First-principles data

Calculations on a 2D form of monoclinic ordered Hf0.75Ti0.25SSe (space group Pm, monoclinic) (2-layer) with rev-vdW-DF2 yield an ionization energy of 5.84 eV.

Calculations on monoclinic CoTiRhSe4(010) surface (space group Cm, monoclinic) (t_film = 8.7 Å) with MACE-MPA-0 (machine-learned potential) yield a γ_surf of 0.53 J/m^2.

Calculations on tetragonal Cd2SPo(110) surface (space group I-42d, tetragonal) (t_film = 4.4 Å) with r²SCAN yield a calculated Eg of 2.21 eV.

With optB88-vdW, we obtain for orthorhombic La2Pd4GaAs3 (space group C222, orthorhombic) an average DOS within approximately ±0.4 eV of the Fermi level of 0.482 states/eV per atom.

Calculations on zirconium replacing copper in trigonal Cu2Al3 (space group P-3m1, trigonal) (1 out of 18) with HSE yield an average DOS within approximately ±0.4 eV of the Fermi level of 0.254 states/eV per atom.

With GGA-PBEsol, we obtain for trigonal TaWN(11-20) surface (space group P3m1, trigonal) (t_film = 6.1 Å) a γ_surf of 2.52 J/m^2.

Calculations on the (110) surface of VTiSi4 (space group F222) (4.0 Å film) with rMS-RPBEl yield a work function of 3.72 eV.

Calculations on Y substituting for Sr in SrBi2O4 (space group C2/m) (1 in 4) with rev-vdW-DF2 (remark: doubtful: it includes the strain energy of another functional's geometry) yield a substitution energy of -0.98 eV.

With LDA, we obtain for hexagonal YMn6Ge6 (space group P6/mmm, hexagonal) a net magnetic moment μ of 0.92 μB/atom.

With r²SCAN, we obtain for rhombohedral VMoF6 (space group R-3, rhombohedral) a formation enthalpy of -2.95 eV per atom.

Calculations on tetragonal Ba8Mg(110) surface (space group I4/mmm, tetragonal) (t_film = 10.1 Å) with r²SCAN yield a work function of 2.46 eV.

With MACE-MPA-0 (machine-learned potential), we obtain for Sr3Hf3HO8 (space group I4/mcm) (middle pair) (remark: doubtful: the cell's symmetry or starting geometry may have kept it from a lower structure) an E_int of the pair (< 0 for attraction) of 1.140 eV.

Calculations on tetragonal Ba4SnS5 (space group I4/m, tetragonal) with HSE yield a median optical transition energy of 5.358 eV.

With r²SCAN, we obtain for orthorhombic NiTeO4 (space group Imma, orthorhombic) (remark: not the ground state) a maximum spin magnetic moment on a single atom of 1.661 μ_B.

With HSE, we obtain for tetragonal Pd4Au5(100) surface (space group I4/mmm, tetragonal) (t_film = 12.8 Å) a calculated Eg of 0.00 eV.

With HSE, we obtain for a 2D form of rhombohedral Ta2WMoO11 (space group R3m, rhombohedral) (1 ML) a CBM effective mass of 0.61 m_e.